Ga₃AlNAs₃ (space group Pmm2), lattice parameters set to Ga₃AlNP₃ values; PET-MAD-S 1.6 (machine-learned potential); frequency of the lowest Γ-point optical mode (negative values denote imaginary frequencies): 67.60 1/cm
CaMgTl₂BrCl₅ (space group P1), at 1 GPa; r2SCAN (remark: doubtful); frequency of the lowest Γ-point optical mode (negative values denote imaginary frequencies): 26.10 1/cm; mean clamped-ion dielectric constant: 3.524; long-wavelength index of refraction (isotropic average): 1.877
RbCa₂Cl₅ (space group Immm), at 6 GPa; r2SCAN; frequency of the lowest Γ-point optical mode (negative values denote imaginary frequencies): 84.83 1/cm; mean clamped-ion dielectric constant: 3.006; long-wavelength index of refraction (isotropic average): 1.734
SnZnS₂ (space group P3m1); HSE06; frequency of the lowest Γ-point optical mode (negative values denote imaginary frequencies): 54.07 1/cm